formula, space group, method, result
AuSn4SeS2, P2/m, r²SCAN, DOS at the Fermi level (SOC included) 0.27 per eV per atom
orthorhombic La3IrSi2, Pnma, r²SCAN, DOS at the Fermi level (SOC included) 0.32 per eV per atom; E_coh with spin-orbit coupling 5.40 eV atom⁻¹
orthorhombic Y4AlTe, Pnma, r²SCAN, DOS at the Fermi level (SOC included) 0.70 per eV per atom
Ba2NiSb2, C2/m, r2SCAN+rVV10, DOS at the Fermi level (SOC included) 0.61 per eV per atom
orthorhombic Nb13Au3, Pmmm, r²SCAN, DOS at the Fermi level (SOC included) 1.03 per eV per atom
monoclinic Zr2Pd3Pt4, C2/m, r²SCAN, DOS at the Fermi level (SOC included) 0.57 per eV per atom
tetragonal Mn3Ir, P4/mmm, r²SCAN, DOS at the Fermi level (SOC included) 0.45 per eV per atom; E_coh with spin-orbit coupling 4.28 eV atom⁻¹
tetragonal TiNbAu4, P4/mmm, r²SCAN, DOS at the Fermi level (SOC included) 0.68 per eV per atom
tetragonal GaBi (gallium bismuthide), P4/nmm, r2SCAN+rVV10, DOS at the Fermi level (SOC included) 0.36 per eV per atom
orthorhombic Pt14AgSb, Cmmm, r²SCAN, DOS at the Fermi level (SOC included) 0.89 per eV per atom
hexagonal La6MnBi2, P-62m, r2SCAN+rVV10, DOS at the Fermi level (SOC included) 0.61 per eV per atom
Hf6AuAl2, P-62m, r²SCAN, DOS at the Fermi level (SOC included) 0.66 per eV per atom
orthorhombic YPtGe2, Immm, r²SCAN, DOS at the Fermi level (SOC included) 0.26 per eV per atom
monoclinic Ti6TaAl3, P21/m, r²SCAN, DOS at the Fermi level (SOC included) 0.83 per eV per atom; E_coh with spin-orbit coupling 4.89 eV atom⁻¹
PtCu5Ga2, Pbam, r²SCAN, DOS at the Fermi level (SOC included) 0.31 per eV per atom
monoclinic Y3RhAu, P21/c, r²SCAN, DOS at the Fermi level (SOC included) 0.72 per eV per atom
orthorhombic Hf5Ru6Al, Immm, r²SCAN, DOS at the Fermi level (SOC included) 0.19 per eV per atom; E_coh with spin-orbit coupling 6.73 eV atom⁻¹
Ce5NiPb3, P63/mcm, r²SCAN, DOS at the Fermi level (SOC included) 0.84 per eV per atom
orthorhombic MnCuSb2, Amm2, r²SCAN, DOS at the Fermi level (SOC included) 0.46 per eV per atom
monoclinic Ca8Pd2Au, Cm, r²SCAN, DOS at the Fermi level (SOC included) 0.62 per eV per atom
monoclinic La4RhPtBr2, P2/m, r2SCAN+rVV10, DOS at the Fermi level (SOC included) 0.69 per eV per atom
HfZrTiNi2Pd2As4, Pm, r²SCAN, DOS at the Fermi level (SOC included) 0.18 per eV per atom
cubic Yb2Fe2O7, Fd-3m, r2SCAN+U, DOS at the Fermi level (SOC included) 0.35 per eV per atom
monoclinic Ta2SeS2, P21/m, r²SCAN, DOS at the Fermi level (SOC included) 0.39 per eV per atom